According to r2SCAN, Ti₄Ta₂NbMo₂ [P1̄] has a plasma frequency of 3.93 eV, a rms Fermi velocity of 2.95 ×10⁵ m/s, a resistivity times mean free path of 10.3 ×10⁻¹⁶ Ω m², a lowest plasma frequency of 3.55 eV, a highest plasma frequency of 4.54 eV and a resistivity times mean free path along best axis of 7.92 ×10⁻¹⁶ Ω m². According to r2SCAN, La4CTe [C2/c] has a plasma frequency of 1.62 eV, a rms Fermi velocity of 2.11 ×10⁵ m/s, a resistivity times mean free path of 43.6 ×10⁻¹⁶ Ω m², a lowest plasma frequency of 1.47 eV, a highest plasma frequency of 1.76 eV and a resistivity times mean free path along best axis of 37.7 ×10⁻¹⁶ Ω m². According to r2SCAN, Ta2V3Ge [R-3m] has a plasma frequency of 3.14 eV, a rms Fermi velocity of 2.60 ×10⁵ m/s, a resistivity times mean free path of 14.0 ×10⁻¹⁶ Ω m², a lowest plasma frequency of 3.09 eV, a highest plasma frequency of 3.22 eV and a resistivity times mean free path along best axis of 13.7 ×10⁻¹⁶ Ω m². According to r2SCAN, Ta₂Co₃Ni₃ [Pmmm] has a plasma frequency of 2.90 eV, a rms Fermi velocity of 2.64 ×10⁵ m/s, a resistivity times mean free path of 21.3 ×10⁻¹⁶ Ω m², a lowest plasma frequency of 2.70 eV, a highest plasma frequency of 3.06 eV and a resistivity times mean free path along best axis of 17.3 ×10⁻¹⁶ Ω m². According to r2SCAN, MnAu₃ [P4/mmm] has a plasma frequency of 5.88 eV, a rms Fermi velocity of 8.25 ×10⁵ m/s, a resistivity times mean free path of 12.2 ×10⁻¹⁶ Ω m², a lowest plasma frequency of 5.43 eV, a highest plasma frequency of 6.09 eV and a resistivity times mean free path along best axis of 11.4 ×10⁻¹⁶ Ω m². At the r²SCAN+rVV10 level, Nb₂NiTe₂Se₄ [C2/m] shows a plasma frequency of 1.95 eV, a rms Fermi velocity of 3.79 ×10⁵ m/s, a resistivity times mean free path of 50.7 ×10⁻¹⁶ Ω m², a lowest plasma frequency of 0.60 eV, a highest plasma frequency of 3.09 eV and a resistivity times mean free path along best axis of 21.3 ×10⁻¹⁶ Ω m². According to r2SCAN, TaCuSi₂ [P4/nmm] has a plasma frequency of 2.33 eV, a rms Fermi velocity of 4.09 ×10⁵ m/s, a resistivity times mean free path of 42.0 ×10⁻¹⁶ Ω m², a lowest plasma frequency of 2.30 eV, a highest plasma frequency of 2.34 eV and a resistivity times mean free path along best axis of 41.6 ×10⁻¹⁶ Ω m². At the r²SCAN+rVV10 level, HfNbSe₄ [P2/m] shows a plasma frequency of 3.25 eV, a rms Fermi velocity of 5.02 ×10⁵ m/s, a resistivity times mean free path of 24.0 ×10⁻¹⁶ Ω m², a lowest plasma frequency of 1.12 eV, a highest plasma frequency of 4.15 eV and a resistivity times mean free path along best axis of 15.2 ×10⁻¹⁶ Ω m².